At the r²SCAN+U level, Mn12O7F17 (#1) shows a m_e* of 11.00 m0.
According to DFT-r2SCAN, Ca2O2F5 (#65) has a m_e* of 5.50 m0.
According to DFT-r2SCAN, PtSr2O4 (#55) has a m_e* of 1.80 m0.
According to DFT-r2SCAN, AgMnSe2O8 (#12) has a m_e* of 3.40 m0.
At the r²SCAN+rVV10 level, CH4MoN2O4 (#13) shows a m_e* of 7.00 m0.
According to r²SCAN+rVV10, C30H34N8O8 (#2) has a m_e* of 22.00 m0.
According to r²SCAN+rVV10, VEuCsS4 (#11) has a m_e* of 2.70 m0.
At the r²SCAN+rVV10 level, CdLaCsBr6 (#163) shows a m_e* of 1.20 m0.
At the DFT-r2SCAN level, Eu3BiO7 (P-1) shows a m_e* of 18.00 m0.
At the r²SCAN+rVV10 level, OsOF5 (Pnma) shows a m_e* of 12.00 m0.
At the DFT-r2SCAN level, Pd2P2O7 (#15) shows a m_e* of 1.50 m0.
According to r²SCAN+rVV10, NpHBr6 (#12) has a m_e* of 22.00 m0.
According to DFT-r2SCAN, melilite-type BeCa2Si2O7 has a m_e* of 0.53 m0.
At the DFT-r2SCAN level, Na2Ge3P3 (#12) shows a m_e* of 0.68 m0.
According to DFT-r2SCAN, Cs3SeO4F (#140) has a m_e* of 0.56 m0.
At the DFT-r2SCAN level, ZrRbFr2OF5 (#107) shows a m_e* of 0.43 m0.
At the DFT-r2SCAN level, SnSb4O12 (I4/mmm) shows a m_e* of 0.33 m0.
At the DFT-r2SCAN level, HgDy2O4 (#12) shows a m_e* of 1.20 m0.
According to DFT-r2SCAN, BaAsO2Cl (#63) has a m_e* of 1.00 m0.
At the r²SCAN+rVV10 level, ErSm2K3Se6 (#12) shows a m_e* of 0.53 m0.
At the DFT-r2SCAN level, CuF3 (Im-3) shows a m_e* of 4.60 m0.
At the r²SCAN+rVV10 level, GaCdAgTe3 (#8) shows a m_e* of 0.09 m0.
According to DFT-r2SCAN, NpBaK2O5 (#71) has a m_e* of 3.90 m0.
According to DFT-r2SCAN, Cr2AlScS6 (#146) has a m_e* of 1.00 m0.